Within HSE06+D3(BJ), monoclinic S4SbV (C2/m, #12) (remark: doubtful: it includes the strain energy of another functional's geometry) is found to have a ΔHf of -0.8 eV per atom.

Within r2SCAN+SOC, rhombohedral AsBa2Pd6Si (R-3m, #166) (remark: doubtful: it includes the strain energy of another functional's geometry) is found to have a ΔHf of -0.7 eV per atom.

tetragonal SnTi2V (P4/mmm, #123) was studied in mBEEF (remark: doubtful: it includes the strain energy of another functional's geometry), where its ΔHf equals -0.3 eV per atom.

monoclinic ordered As2Te0.5S2.5 (Cm, #8) was studied in r2SCAN+D4 (remark: doubtful: it includes the strain energy of another functional's geometry), where its ΔHf equals -0.1 eV per atom.

Within vdW-DF, triclinic Ag3InLa3 (P-1, #2) (remark: doubtful: it includes the strain energy of another functional's geometry) is found to have a ΔHf of -0.3 eV per atom.

triclinic ordered Hf0.5Zr0.5SnSe4 (P-1, #2) was studied in HSE06+D3(BJ), where its ΔHf equals -0.9 eV per atom.

Within DFT-PBEsol, monoclinic MgO6TaV (Cm, #8) is found to have a ΔHf of -2.7 eV per atom.

Within PET-OMat-S (machine-learned potential), tetragonal PdPt4Ti5 (P4/mmm, #123) is found to have a ΔHf of -0.8 eV per atom.

tetragonal FeNi2 (I41/amd, #141) was studied in MACE-MPA-0 (machine-learned potential), where its ΔHf equals -0.1 eV per atom.

Within DFT (LDA), tetragonal ordered CoGa0.8Al0.2 (P4/mmm, #123) (remark: doubtful: it includes the strain energy of another functional's geometry) is found to have a ΔHf of -0.4 eV per atom.

rhombohedral As5La8S3 (R-3m, #166) was studied in MACE-MPA-0 (machine-learned potential), where its ΔHf equals -1.8 eV per atom.

Within revTPSS, cubic BeHg6MgS8 (F-43m, #216) (remark: doubtful: it includes the strain energy of another functional's geometry) is found to have a ΔHf of -0.3 eV per atom.

Within DFT-PBEsol, tetragonal Mo5V4 (I4/mmm, #139) is found to have a ΔHf of -0.1 eV per atom.

Within DFT-PBEsol, rhombohedral AuGaS2 (R-3m, #166) is found to have a ΔHf of -0.4 eV per atom.

monoclinic Co2MoRh3RuTa (Pm, #6) was studied in MACE-MPA-0 (machine-learned potential), where its ΔHf equals -0.2 eV per atom.

Within hybrid DFT (HSE06), BaAg2HfSe4 (I222) is found to have a ΔHf of -1.2 eV per atom.

rhombohedral B2BaO7Sb2 (R32, #155) was studied in MACE-MPA-0+D3(BJ) (machine-learned potential), where its ΔHf equals -2.3 eV per atom.

monoclinic GePb3SiSn (Cm, #8) was studied in SevenNet-l3i5 (machine-learned potential), where its ΔHf equals 0.2 eV per atom.

Within MS2, rhombohedral BaGa2O7Sb2 (R32, #155) (remark: doubtful: it includes the strain energy of another functional's geometry) is found to have a ΔHf of -2.0 eV per atom.

Within PET-OMat-S (machine-learned potential), Sc2RhGa3 (P63/mmc) is found to have a ΔHf of -0.7 eV per atom.

Within r2SCAN+D3(BJ), orthorhombic CGeSiSn (Pmm2, #25) is found to have a ΔHf of 0.5 eV per atom.

rhombohedral Ag5Al9Pd (R3, #146) was studied in r2SCAN+SOC (remark: doubtful: it includes the strain energy of another functional's geometry), where its ΔHf equals -0.1 eV per atom.

rhombohedral Pd3SSeTl2 (R3m, #160) was studied in PET-OMAD-S (machine-learned potential), where its ΔHf equals -0.4 eV per atom.

tetragonal C3N4Nb3Ti4 (I4mm, #107) was studied in vdW-DF (remark: doubtful: it includes the strain energy of another functional's geometry), where its ΔHf equals -1.3 eV per atom.

Within HSE06+D3(BJ), trigonal HfTe6Ti2 (P-31m, #162) (remark: doubtful: it includes the strain energy of another functional's geometry) is found to have a ΔHf of -0.8 eV per atom.

Within DFT (r2SCAN), orthorhombic AsCuSe (Pnma, #62) is found to have a ΔHf of -0.2 eV per atom.

Within GAM, β-B3Si (remark: doubtful: it includes the strain energy of another functional's geometry) is found to have a ΔHf of 0.0 eV per atom.

Within DFT (r2SCAN), monoclinic BiGa2Hf3Ni4SbZr (C2, #5) is found to have a ΔHf of -0.7 eV per atom.

Within DFT-PBEsol, In3GaV4O16 (C2) is found to have a ΔHf of -2.1 eV per atom.

hexagonal Al3Ge2PdSr3 (P-62m, #189) was studied in hybrid DFT (HSE06), where its ΔHf equals -0.6 eV per atom.

Within PET-OMat-S (machine-learned potential), K4Cu2AsSb (Amm2) is found to have a ΔHf of -0.3 eV per atom.

Within PET-MAD-S 1.6 (machine-learned potential), monoclinic Li2N5Ta3 (C2/m, #12) is found to have a ΔHf of -1.3 eV per atom.